Calculated properties

B3LYP-D4/C-PCM gives the intermediate in the aqueous cleavage of the Si-N bond of Si(NHSiH3)2(OH)-NHSiH3 (a cluster model of silicon nitride) by H2O2 (keeping its O-O bond) (3 further explicit waters, etchant at 1 mol/L, associative path; at this point: adduct) an interatomic distance r(Si-N) for the bond to the departing group of 2.007 Å.
B3LYP-D4/C-PCM gives the fifth transition state in the aqueous cleavage of the Si-N bond of Si(OSiH3)(NH2)2-NHSiH3 (a cluster model of silicon oxynitride) by H3PO4 with H3O⁺ (3 further explicit waters, etchant at 1 mol/L, its parts already together, associative path; at this point: H transfer) an interatomic distance r(Si-N) for the bond to the departing group of 1.784 Å and an imaginary-mode frequency ν_i (magnitude) of 811 cm⁻¹.